Simulation summary

We ran rev-vdW-DF2 on the AlI2 adsorbate on the Al/Co-terminated CoAl(110) facet (remark: a bond is so stretched that an adsorbate may be little more than its pieces; some starts fell apart, so it may be short-lived) and found that its d(Al_ads–Co_surf), shortest is 2.23 Å, its shortest adsorbate-surface Al-Al bond length is 2.81 Å, its d(I_ads–Co_surf), shortest is 2.56 Å, its d(I_ads–Al_surf), shortest is 3.04 Å and its Al–I bond length in the adsorbate is 2.49 Å.

We ran PBE0-D3(BJ) on the gas-phase reaction Ru(PhEt)(chd) → Ru(chd) + PhEt (PhEt: ethylbenzene, chd: 1,3-cyclohexadiene) and found that its shortest Ru-C bond to the ligand that leaves, measured in the reactant before dissociation is 2.192 Å, its upper end of the range of Ru–C distances to the leaving ligand in the optimized reactant structure is 2.235 Å, its overall Wiberg-Mayer bond order between the leaving ligand and the rest of the complex is 1.83, its net charge on the dissociating ligand in the undissociated reactant from Bader analysis is -0.20 e and its ΔE_elec for dissociation into unrelaxed fragments is 341 kJ mol⁻¹.

When an O atom (bonded to 3 Ga; 3.56 Å from the defect) (the higher in coupling of 2 such) at an O vacancy holding two H (charge 0; as two H on metals; the missing O was bonded to 3 Ga; nearest metals Ga at 1.8 Å, Ga at 1.8 Å, Ga at 2.5 Å, Ga at 3.1 Å and Ga at 3.5 Å) in amorphous Ga2O3 is calculated with LAK on r²SCAN geometries (remark: such values missed their lab check; a learned potential made the glass), the nuclear quadrupole coupling constant C_Q of ¹⁷O is 5.63 MHz.

When Pca2₁ ZrO2 with 18.8% Al on cation sites, compensated by vacancies on 4.69% of O sites (stress-free, one quasi-random Zr26Al6O61 cell, single domain, axis 1 the long one and 3 along the polarization as counted from fluorite) is calculated with LDA (remark: not checked against measurements; the polar phase is strongly distorted), the stress-form piezoelectric constant (e31) is 0.52 C/m2, the stress-form piezoelectric constant (e32) is -0.72 C/m2, the stress-form piezoelectric constant (e15) is 0.22 C/m2 and the stress-form piezoelectric constant (e24) is 1.14 C/m2.

We ran r2SCAN on an O atom (bonded to 1 In and 3 Zn; 3.70 Å from the defect) at interstitial H (charge +1; as a hydroxyl; nearest metals Zn at 2.5 Å, In at 2.7 Å, Zn at 2.8 Å, Ga at 3.0 Å and Zn at 3.0 Å) in amorphous indium gallium zinc oxide with an atomic ratio of In:Ga:Zn = 1:3:2 (remark: such values missed their lab check; a learned potential made the glass) and found that its nuclear quadrupole coupling constant C_Q of ¹⁷O is 2.38 MHz and its EFG asymmetry parameter η is 0.21.

We ran RPBE ΔSCF on r²SCAN+rVV10 geometries on a Si atom (in SiH; bonded to H, and to 3 Mo of the surface; one of 2 alike) of the adsorbed product of the step Si2H6 → SiH3* + SiH3* on pristine Mo(110) (coverage 0.89 per nm²) (remark: its lab check passed, but had no case like this; the product may have lower forms) and found that its Si 2p3/2 binding energy (referenced to the Fermi level, calibrated to one measured line) is 99.81 eV.

When interstitial Cl diffusion in nickel monoaluminide (#221) (under 1 bar of Cl2, as if the solution stayed dilute and no compound formed) is calculated with r²SCAN + harmonic transition-state theory (remark: not checked against measurements; the small cell strains the interstitial, raising its energy; the small cell strains the saddle, raising its energy), the log10 permeability in atoms/(m·s) at 100 °C is -64.2, the log10 permeability in atoms/(m·s) at 400 °C is -27.6 and the log10 permeability in atoms/(m·s) at 800 °C is -10.6.

We ran transition-state theory on optB88-vdW//r²SCAN+rVV10 on the reaction TiCl4 → TiCl4* (between the inhibitors) at a full inhibitor layer of butanethiol (bound by BuSH → C4H9S* + ½ H2; 5.7 per nm²), less one molecule per cell, on bare Ru(0001) surface (1.57 nm² cell, gas at 10 Pa) (remark: not checked against measurements; each molecule is taken to wait as the bound ion; from a constrained structure, not a true saddle; the adsorbed precursor is ionized, so this holds only at about one per cell; the inhibitors move aside, over an unknown barrier; the top may be a constrained point on the way into the layer; with estimated vibrations) and found that its log10 of the net turnover frequency in s⁻¹ at 150 °C, neglecting competing reactions is 2.4, its log10 of the net turnover frequency in s⁻¹ at 250 °C, neglecting competing reactions is 2.0 and its log10 of the net turnover frequency in s⁻¹ at 350 °C, neglecting competing reactions is 0.9.

When the etch step *Al + *NH2 + HCl(g) → *Al-Cl + NH3(g) (HCl turning NH2 into NH3) on AlN(10-10) surface with one NH2 on every surface Al atom and one H on every surface N atom (0.93 nm² cell) is calculated with HSE06-D3(BJ)//r²SCAN+rVV10 (remark: not checked against measurements), the ΔE (separated reactants → separated products) is -0.97 eV and the overall reaction energy at the best site identified (reactants and products both separated) is -1.09 eV.

We ran r2SCAN on a Ga atom (bonded to 4 O; 3.39 Å from the defect) at interstitial H (charge -1; as H on metal; nearest metals Ga at 1.6 Å, Zn at 2.4 Å, Zn at 2.4 Å, Zn at 2.8 Å and In at 3.0 Å) in low-density a-InGaZnO4 model with ρ = 5.24 g·cm⁻³ (remark: not checked against measurements; a learned potential made the glass; usually not the lowest form at this charge; without the cell's charged background, about 0.2 eV higher per unit of positive charge; with the core hole its sign may differ) and found that its initial-state chemical shift of the Ga 1s binding energy from its mean in the defect-free film is 0.14 eV and its Ga 1s binding energy shift in the initial-state approximation, relative to the same atom without the defect is -0.04 eV.

We ran r²SCAN ΔSCF on r²SCAN+rVV10 geometries on a B atom (bonded to 3 Cl, and to O of the surface) of intact adsorbed BCl3 on α-quartz SiO2(0001) with 9.7 geminal silanols per nm² (coverage 0.70 per nm²) (remark: not checked against measurements) and found that its B 1s core-level shift with respect to B bound to 3 Cl atoms in gaseous BCl3 is -1.17 eV, its initial-state term of ΔE_B(B 1s) relative to B attached to 3 Cl in BCl3 gas is -0.29 eV and its final-state relaxation contribution to the B 1s chemical shift from boron bonded to 3 chlorine atoms in the free BCl3 molecule is -0.88 eV.

We ran RPBE//rev-vdW-DF2 on molybdenum triiodide (#193) (remark: has imaginary modes; open d shells are described poorly without a U; only collinear orders in a small cell were searched) and found that its total magnetization per formula unit is 0.00 μ_B and its maximum atomic magnetic moment μ_max is 2.08 μ_B.

We ran CCSD(T)//ωB97X-D3(BJ) on the gas-phase dissociative ionization e⁻ + SiMeCl2 → SiMeCl⁺ + Cl + 2 e⁻ (remark: not checked against measurements) and found that its thermodynamic threshold (T = 0 K) is 11.92 eV.

When Al(C2H5)Br* -> Al(C2H5)* + Br* on γ-TiAl(110) with Al termination is calculated with optB88-vdW//rev-vdW-DF2 (remark: the same calculation in rev-vdW-DF2 missed its lab check; the top lies below the separated reactants or products), the E_TS − E_IS, with the adsorbed reactant as initial state is 0.09 eV.

When O at the asymmetric 35.4° grain boundary (1 -4 1)/(-11 -4 5) (Σ27) in fcc Cu (lowest arrangement found, 9.83 solute atoms per nm²) is calculated with PBEsol (remark: not checked against measurements; the solute changed the boundary's structure; a lower structure may exist), the segregation energy from its most stable site in bulk Cu, mean per solute atom (negative if bound) is -1.32 eV.

When a missing N atom paired with the H interstitial in gallium nitride (net spin 0 μB at charge +2 and 1 μB at charge +1) is calculated with r2SCAN (remark: one charge is never the lowest (negative U); one vibration describes it poorly; from an extrapolated curve; such values missed their lab check), the HR factor, q = +1, starting at the q = +2 geometry is 25.

When gaseous LaHCl2 (name: dichlorohydridolanthanum) is calculated with ωB97M-V//ωB97X-D3(BJ), the H 1s component of the MO emptied upon vertical ionization is 64 %, the La 5d component of the MO emptied upon vertical ionization is 16 %, the La 6s component of the MO emptied upon vertical ionization is 8 %, the Cl 3p component of the MO emptied upon vertical ionization is 6 %, the portion of the vertically ionised orbital falling outside the shells occupied in the free atoms is 4 % and the √⟨r²⟩ of the orbital emptied upon vertical ionization is 1.5 Å.

We ran DD-PBE0 on r²SCAN+rVV10 geometries on rutile TiO2 ((101) film clamped to the lattice of WO2, space group P1) (remark: not checked against measurements) and found that its calculated energy band gap is 3.48 eV.

We ran HSE06 on r²SCAN+rVV10 geometries on a 5-layer stack of WSe2 in AbA BcB CbC BaB AcA stacking (sites lettered from the bottom, anions in capitals) (remark: not checked against measurements) and found that its calculated energy band gap is 1.62 eV.

We ran ωB97X-D3(BJ) on gaseous AlBr⁻ (doublet, anion of: aluminium monobromide) and found that its R_Al–Br is 2.467 Å.

When an Y atom occupying an Al lattice site in sapphire (alumina) is calculated with r²SCAN with HSE06 band edges + a polaron self-interaction correction (remark: such peaks were too low in GaN), the emission peak energy for radiative electron capture in charge state +1 is 5.34 eV.

When a C atom (in C5H15N2Si; bonded to 3 H and N; one of 4 alike) of the adsorbed product of the step N-H* + SiMe2(NMe2)2 → N-SiMe(NMe2)2* + CH4 on NH2- and NH-covered beta-phase Si3N4(0001) (6.0 and 6.0 per nm², respectively) (coverage 0.67 per nm²) is calculated with r²SCAN+rVV10 (remark: the product may have lower forms), the shortest C–H bond length is 1.09 Å, the max. C-H bond distance is 1.10 Å, the C–N bond length is 1.45 Å and the height h above the top non-H atom of the adsorbate-free slab is 2.4 Å.

When one H2 molecule in Al2SiO5 in non-crystalline form (at one cell's bottleneck, in a ring of 5 Al, 1 Si and 6 O atoms, centred 1.75 Å from the nearest atom of the undisturbed glass, closest contact H to O 1.90 Å) is calculated with r²SCAN on r²SCAN+rVV10 geometries (remark: not checked against measurements; a learned potential made the glass), the activation energy of permeability (peak of the lowest-barrier path across the glass, gas-phase reference) is 1.43 eV.

When an O atom (of a hydroxyl; neighbours Ga at 1.95 Å (which has 5 O), Zn at 2.10 Å (4 O), Zn at 2.10 Å (5 O); H at 1.000 Å; 1.0 Å from the defect) at interstitial H (charge +1; as a hydroxyl; nearest metals Ga at 2.4 Å, Zn at 2.5 Å, Zn at 2.5 Å, Ga at 2.7 Å and Ga at 2.8 Å) in a-Ga-Zn-O (cation ratio Ga:Zn = 2:1) is calculated with HSE06 ΔSCF on r²SCAN geometries (remark: a learned potential made the glass; without the cell's charged background, about 0.2 eV higher per unit of positive charge), the O 1s binding energy relative to the average for oxygen in the defect-free film is 1.66 eV.